First-principles data

HSE06 predicts that Li12 Mo5 O24 Po1 (P1) has a calculated direct band gap of 3.81 eV and a mass density of 3.33 g cm⁻³.

HSE06 gives jeppeite (potassium hexatitanate) (C2/m) a calculated direct band gap of 4.57 eV. Measurements on it find a band gap of 3.5 eV (powder).

HSE06 predicts that α-PbO2-type GeO2 (Pbcn) has a calculated direct band gap of 3.90 eV. Experimentally, GeO2 (rutile, P42/mnm) has a band gap of 4.68 eV.

HSE06 predicts that cubic spinel zinc germanate (Fd-3m) has a calculated direct band gap of 3.47 eV. Experimentally, Zn2GeO4 (R-3) has a band gap of 4.68 eV.

HSE06 predicts that Cs3 Te4 V1 (Pnma) has a calculated direct band gap of 1.73 eV.

r²SCAN predicts that AgMg2InO4 (P-3m1) has a calculated direct band gap of 2.78 eV.

HSE06 predicts that Cs1 S3 Se1 (C2) has a calculated direct band gap of 2.34 eV.

HSE06 predicts that LuV6S8 (P-3m1) has a calculated direct band gap of 0.15 eV.

HSE06 predicts that rhombohedral lanthanum orthoferrite has a calculated direct band gap of 3.73 eV, a mass density of 6.69 g cm⁻³ and an energy above the lowest-energy combination of other phases of 8 meV per atom. Experimentally, LaFeO3 (orthorhombic perovskite, Pbnm setting, Pnma) has a density of 6.656 g/cm³ (X-ray density).

HSE06 gives Be1 Sb2 Sr4 Te2 (P42/mmc) a calculated direct band gap of 1.09 eV.

r²SCAN+rVV10 gives S1 Se1 Sn2 (Pmc21) a calculated direct band gap of 1.18 eV.

HSE06 gives LuAlO3 (Ia-3) a calculated direct band gap of 6.39 eV and a calculated fundamental gap including spin–orbit effects of 6.20 eV.

r²SCAN+rVV10 gives Cs1 Pa1 S3 (Pm-3m) a calculated direct band gap of 1.46 eV.

HSE06 predicts that Bi5CuMo4O20 (C2/c) has a calculated direct band gap of 3.19 eV.

HSE06 predicts that Cu8SnS6 (Pmn21) has a calculated direct band gap of 1.23 eV.

HSE06 predicts that HoCd2NbO6 (P21) (remark: 4f levels left out) has a calculated direct band gap of 4.26 eV and a calculated fundamental gap including spin–orbit effects of 4.26 eV.